Calculated properties

Formula & System & Functional & Remark & Principal ¹¹⁹Sn hyperfine value (smallest in size) [MHz] & Principal ¹¹⁹Sn hyperfine value (middle in size) [MHz] & Principal ¹¹⁹Sn hyperfine value (largest in size) [MHz] \\
\hline
cassiterite (tin(IV) oxide) & nearest-neighbor Ga$_{\mathrm{Sn}}$–Ga$_{\mathrm{Sn}}$ pair, charge -1, spin 1/2, about Cs symmetry, nucleus: Sn with 6 O at 2.04 to 2.18 Å, 2.18 Å from the atom with the most spin & HSE06 hybrid DFT & the isotropic part lacks core polarization & 138 & 142 & 163 \\